Crystal; Symmetry; Method; Heat of formation [eV atom⁻¹]
La3ErO6; No. 148; DFT-r2SCAN; -3.75
Mg11Cd6Zn12GeSe30; P1; HSEsol; -0.99
TaAsO4; Pmna; DFT-r2SCAN; -2.31
HgIn2GaSnP5; No. 4; r2SCAN+rVV10; -0.23